| crystal | system | functional | remark | log10 of the rate coefficient in s⁻¹ for crossing the barrier out of the adsorbed state at 100 °C | log10 of the rate coefficient in s⁻¹ for crossing the barrier out of the adsorbed state at 200 °C | log10 of the rate coefficient in s⁻¹ for crossing the barrier out of the adsorbed state at 300 °C | log10 of the rate coefficient in s⁻¹ for crossing the barrier out of the adsorbed state at 400 °C |
|---|---|---|---|---|---|---|---|
| OH-terminated α-cristobalite SiO2(101), 4.9 single SiOH/nm² | reaction O-H* + VO(OiPr)3 → O-V(OH)(OiPr)3* (addition across a double bond), cell cross-section 1.63 nm² parallel to the surface | transition-state theory on rev-vdW-DF2//r2SCAN+rVV10 | not checked against measurements | -0.7 | 2.1 | 3.9 | 5.1 |